Calculated properties

[r2SCAN] Ni-Zn-Ga compound Ni4Zn3Ga (Pmma): average Bader volume per Ni atom = 12.0 Å^3, average Bader volume per Zn atom = 11.1 Å^3, average Bader volume per Ga atom = 11.9 Å^3
[r2SCAN shifted to the HSE06 gap] lithium manganese uranium selenide (Li3Mn2USe6) (C2/m): na(589 nm) = 2.35, b-axis refractive index at 589 nm = 2.41, index of refraction at 589 nm for light polarized perpendicular to the ab-plane = 2.47
[r2SCAN] Sc-Mg-Au compound ScMgAu6 (C2/m): cell volume per atom = 18 Å³/atom
[r2SCAN+rVV10 shifted to the HSE06 gap] C18H6Ca3O12 (R-3): n(E ⊥ c) at 589 nm = 1.96, nc(589 nm) = 1.52